First-principles data

Cd2SiS4 [I-4], (112) surface by r2SCAN → E_surf 0.54 J/m²
Cr1 Lu1 Mg1 S4 [Imma] by HSE06 → calculated minimum direct band gap 2.59 eV
C1 Ge1 Mn3 [Pm-3m] by Meep, on r2SCAN → wire-grid polarizer extinction ratio at 193 nm 19.2 dB, transmission of the wire grid at 193 nm 30 %
Co2 Ge7 Tb3 [Cmmm] by r2SCAN → width of the photon-energy interval showing hyperbolic behaviour 0.00 eV, C* 3, CIE L* 79, CIE a* -2, color coordinate b* 1, smallest eigenvalue of the plasma frequency tensor 2.36 eV